{"compound": "Li8TeS3", "space_group": "Pm-3m", "method": "PET-OMat-S (machine-learned potential)", "bulk modulus [GPa]": 33}
{"compound": "SrSnS2", "space_group": "P2_1/m", "system": "(010) face, 10.4 Å film", "method": "HISS", "calculated minimum direct energy gap [eV]": 1.315}
{"compound": "Nb4AlB", "space_group": "P4/mcc", "system": "(101) face, 3.9 Å film", "method": "vdW-DF2", "E_vac − E_F [eV]": 4.18}
{"compound": "Pb4SnTe5", "space_group": "I4/mmm", "method": "DFT (r2SCAN)", "E_f [eV atom⁻¹]": -0.46}
{"compound": "Nb2WCN2", "space_group": "P-6m2", "system": "S substituting for N, 1 in 8", "method": "r2SCAN-L", "remark": "doubtful: it includes the strain energy of another functional's geometry", "energy of substitution [eV]": 2.13}
{"compound": "MnAsS4", "system": "sheet", "method": "DFT (r2SCAN)", "E_vac − E_F [eV]": 5.70}
{"compound": "Na2FeBr4", "space_group": "Cmmm", "system": "selenium incorporated on the bromine sublattice (4-fold site), 1 in 16", "method": "hybrid DFT (HSE06)", "remark": "doubtful", "calculated maximum gap around the Fermi energy [eV]": 1.941}
{"compound": "CoNi3", "space_group": "P-6m2", "system": "(11-20) face, 7.4 Å film", "method": "HSEsol", "remark": "doubtful: it includes the strain energy of another functional's geometry", "surface formation energy [J m-2]": 1.92}
{"compound": "In2SnSe", "space_group": "I-42d", "system": "(110) face, 4.5 Å film", "method": "WC", "electron affinity (EA) [eV]": 3.60}
{"compound": "MgYCo2Cu2", "space_group": "Imm2", "method": "DFT-PBEsol", "density of states within about 0.4 eV of the Fermi energy [states/eV per atom]": 0.725, "spin polarisation near the Fermi level [%]": -30.08, "largest atomic spin magnetic moment [μ_B]": 0.939}
{"compound": "Ba6PdAg5", "space_group": "C2/m", "system": "neutral vacancy on the silver sublattice (next to 4 Ag, 8 Ba and 2 Pd), 36-atom cell, from the pure elements", "method": "PET-MAD-S 1.6 (machine-learned potential)", "formation energy E_f [eV]": 0.55}
{"compound": "Ru2RhCo5", "space_group": "P3m1", "method": "DFT (r2SCAN)", "cell length a [Å]": 2.604, "c-axis length [Å]": 16.35}
{"compound": "TaNi4Al5", "space_group": "P4/mmm", "system": "(101) face, 11.2 Å film", "method": "DFT (r2SCAN)", "E_vac − E_F [eV]": 4.35}
{"compound": "Ba2SrSeO6", "space_group": "Fm-3m", "method": "r2SCAN+D4", "calculated maximum gap around the Fermi energy [eV]": 3.462, "calculated electronic gap between occupied and empty levels [eV]": 3.462}
{"compound": "InAl5Sb6", "space_group": "Cm", "system": "S substituting for Sb (site 6 of 6), 1 in 18", "method": "DFT (r2SCAN)", "cell length a [Å]": 16.24, "lattice parameter b [Å]": 4.371, "c-axis length [Å]": 10.46, "average nearest-neighbor distance at the 4-coordinate dopant site [Å]": 2.533, "relative change in volume per atom [%]": -1.533}
{"compound": "TaW2MoS8", "space_group": "Cm", "system": "neutral vacancy on the sulfur sublattice (site 4 of 8), 24-atom cell, from the pure elements", "method": "rVV10", "remark": "doubtful: it relaxed to a cell whose proportions differ from the given one's by over 8%", "formation energy E_f [eV]": 3.18}
{"compound": "IrPdCuGa", "space_group": "F-43m", "system": "(110) face, 6.3 Å film", "method": "PET-OMat-S (machine-learned potential)", "surface formation energy [J m-2]": 1.55}
{"compound": "BeCdSSe", "space_group": "P3m1", "system": "(11-20) face, 17.1 Å film", "method": "mTASK", "calculated minimum direct energy gap [eV]": 2.959}
{"compound": "Y7Pt2Se2", "space_group": "Imm2", "system": "(010) face, 7.5 Å film", "method": "MACE-MPA-0 (machine-learned potential)", "surface formation energy [J m-2]": 1.21}
{"compound": "Ru3Co", "space_group": "P6_3/mmc", "system": "(10-10) face, 4.6 Å film", "method": "DFT (r2SCAN)", "calculated band-gap energy [eV]": 0.00}
{"compound": "MgCo2B2", "space_group": "I4/mmm", "method": "DFT-PBEsol", "lowest zone-center optical phonon frequency (negative if imaginary) [cm^-1]": 247.3}
{"compound": "ε-In2S3", "system": "(10-10) face, 3.8 Å film", "method": "r2SCAN+D4", "ionization potential [eV]": 6.63}
{"compound": "Sr4IrO6", "space_group": "R-3c", "system": "phosphorus incorporated on the oxygen sublattice, 1 in 24", "method": "DFT (r2SCAN)", "calculated maximum gap around the Fermi energy [eV]": 1.165, "calculated electronic gap between occupied and empty levels [eV]": 0.131}
{"compound": "Zn5Se3Te2", "space_group": "R3m", "system": "neutral vacancy on the zinc sublattice (site 5 of 5), 40-atom cell", "method": "hybrid DFT (HSE06)", "remark": "doubtful: the run may have ended in a false, metastable or unconverged electronic or spin state", "calculated maximum gap around the Fermi energy [eV]": 1.721, "calculated electronic gap between occupied and empty levels [eV]": 0.000}
{"compound": "YZrGe", "space_group": "P4/nmm", "system": "(100) face, 12.4 Å film", "method": "hybrid DFT (HSE06)", "density of states within about 0.2 eV of the Fermi energy [states/eV per atom]": 0.674}
{"compound": "BaRh2Sb", "space_group": "R-3m", "system": "(11-20) surface, 6.7 Å film", "method": "DFT-PBEsol", "E_vac − E_F [eV]": 3.56}
{"compound": "Ag2HgSnS4", "space_group": "Pmn2_1", "system": "bismuth incorporated on the tin sublattice, 1 in 4", "method": "r2SCANh", "calculated maximum gap around the Fermi energy [eV]": 0.473, "calculated electronic gap between occupied and empty levels [eV]": 0.329, "net μ_spin per cell [μ_B]": 1, "largest atomic spin magnetic moment [μ_B]": 0.186, "measured": "undoped Ag2HgSnS4 (wurtzite-stannite, Pmn21): band gap 1.32 eV"}
{"compound": "La6AsP2Te3", "space_group": "P-1", "system": "sulfur incorporated on the phosphorus sublattice, 1 in 8", "method": "hybrid DFT (HSE06)", "density of states within about 0.4 eV of the Fermi energy [states/eV per atom]": 0.348}
{"compound": "Nb2Ir2In", "space_group": "P4/mbm", "system": "Sn substituting for In, 1 in 6", "method": "hybrid DFT (HSE06)", "energy of substitution [eV]": 0.14}
{"compound": "TaMo2CN2", "space_group": "P-6m2", "system": "neutral vacancy on the nitrogen sublattice, 24-atom cell", "method": "PBEsol+DMFT", "maximum dynamically screened moment of a d shell in the paramagnetic state [μ_B]": 0.177, "largest instantaneous d-shell magnetic moment [μ_B]": 1.723}
{"compound": "A-type Y2O3", "system": "arsenic incorporated on the oxygen sublattice (4-fold site), 5.56% As", "method": "DFT (r2SCAN)", "cell length a [Å]": 3.738, "c-axis length [Å]": 5.980, "average nearest-neighbor distance at the 4-coordinate dopant site [Å]": 2.719, "relative change in volume per atom [%]": 6.955}
{"compound": "Rh3Zn", "space_group": "P63/mmc", "system": "neutral C interstitial, 24-atom cell, Rh-rich", "method": "hybrid DFT (HSE06)", "remark": "doubtful: it includes the strain energy of another functional's geometry", "formation energy E_f [eV]": 0.07}